First-principles data

Cr$_{4}$C$_{3}$O [Cmmm, no. 65] | GGA-PBEsol | formation energy: -0.25 eV/atom
Mg3Hg4Se7 [R3m] | PET-MAD-S 1.6 (machine-learned potential) | formation energy: -0.77 eV/atom
Sr$_{2}$HfSe$_{4}$ [I4/mmm, no. 139] | GGA-PBEsol | formation energy: -1.61 eV/atom
TaRh$_{3}$B [Pm$\bar{3}$m, no. 221] | HSE (remark: doubtful: it includes the strain energy of another functional's geometry) | formation energy: -0.44 eV/atom
ordered SnS$_{0.5}$Se$_{0.125}$Te$_{0.375}$ [C2/m, no. 12] | GGA-PBEsol (remark: doubtful: it includes the strain energy of another functional's geometry) | formation energy: -0.44 eV/atom
LuFeSi [I4/mmm, no. 139] | GGA-PBEsol | formation energy: -0.67 eV/atom
ordered AlSb$_{0.25}$As$_{0.75}$ [Amm2, no. 38] | GGA-PBEsol | formation energy: -0.33 eV/atom
YScTe$_{4}$ [C2/c, no. 15] | mBEEF (remark: doubtful: it includes the strain energy of another functional's geometry) | formation energy: -1.20 eV/atom
ordered CuIn$_{0.5}$Ga$_{0.5}$O$_{2}$ [P$\bar{6}$m2, no. 187] | BEEF-vdW | formation energy: -1.23 eV/atom
ScGaGe [Cmcm] | r2SCAN+rVV10 | formation energy: -0.60 eV/atom
Pd$_{5}$SnP [P4/mmm, no. 123] | PET-OMAD-S (machine-learned potential) | formation energy: -0.60 eV/atom
Ga$_{5}$NPAs$_{3}$ [Imm2, no. 44] | MACE-MPA-0 (machine-learned potential) | formation energy: -0.25 eV/atom
Mg$_{2}$YPO$_{6}$ [R3, no. 146] | SevenNet-l3i5 (machine-learned potential) | formation energy: -2.56 eV/atom
CsCdInP2 [C2/m] | r²SCAN | formation energy: -0.40 eV/atom
Sr$_{4}$MgS$_{5}$ [I4/mmm, no. 139] | MACE-MPA-0 (machine-learned potential) | formation energy: -1.93 eV/atom
Hf$_{2}$Co$_{3}$NiSi$_{4}$ [P$\bar{4}$m2, no. 115] | DFT-LDA | formation energy: -0.85 eV/atom
Pb$_{2}$CdSnTe$_{4}$ [Cmme, no. 67] | BEEF-vdW (remark: doubtful: it includes the strain energy of another functional's geometry) | formation energy: -0.34 eV/atom
PbSnTe$_{2}$ [P$\bar{1}$, no. 2], ordered variant in P$\bar{1}$ | DFT-LDA (remark: doubtful: it includes the strain energy of another functional's geometry) | formation energy: -0.31 eV/atom
AgIn2AsS2 [I-4m2] | DFT-LDA | formation energy: -0.38 eV/atom
Hf$_{3}$VC$_{3}$N [R3m, no. 160] | PET-MAD-S 1.6 (machine-learned potential) | formation energy: -1.22 eV/atom
BaPdSn$_{3}$ [I4mm, no. 107] | HSE (remark: doubtful: it includes the strain energy of another functional's geometry) | formation energy: -0.72 eV/atom
Sc$_{2}$ZrCo$_{3}$ [P4/mmm, no. 123] | GGA-PBEsol | formation energy: -0.36 eV/atom
ordered Cs$_{0.5}$K$_{0.5}$SnAs [P3m1, no. 156] | GGA-PBEsol | formation energy: -0.39 eV/atom
WRu [Imma] | PET-OMat-S (machine-learned potential) | formation energy: 0.22 eV/atom
K$_{2}$CdCl$_{4}$ [C2/m, no. 12] | PBEsol+D3(BJ) | formation energy: -1.99 eV/atom
Sr$_{4}$Zn$_{2}$N$_{2}$AsP [Pm, no. 6] | MACE-MPA-0+D3(BJ) (machine-learned potential) | formation energy: -0.88 eV/atom
C$_{16}$H$_{4}$Cl$_{4}$Bi$_{4}$ [P$\bar{1}$, no. 2] | r2SCAN+D3(BJ) | formation energy: 0.33 eV/atom
Pd$_{2}$Sn$_{3}$ [P6$_{3}$/mmc, no. 194] | GGA-PBEsol | formation energy: -0.48 eV/atom
Mn$_{2}$Fe$_{5}$Pt [P4mm, no. 99] | r²SCAN (remark: doubtful: the cell isn't fully relaxed) | formation energy: -0.02 eV/atom
Pt$_{5}$Zn$_{3}$ [R$\bar{3}$m, no. 166] | r²SCAN | formation energy: -0.43 eV/atom
SrRhCoSnSi [Imm2] | vdW-DF2 | formation energy: -0.48 eV/atom
SiH$_{2}$F$_{2}$ [C2/c, no. 15] | RPA@r2SCAN | formation energy: -1.64 eV/atom